1. BaSn3O4 (P-62c), element: O: DFT-HSE06 avg. E_bind per interstitial O atom 2.27 eV, volumetric strain ΔV/V_0 due to filling with O 8.7 %, ΔE vs. competing phases (O-filled host) 94 meV per atom, calculated electronic band gap with the voids filled by O atoms 3.80 eV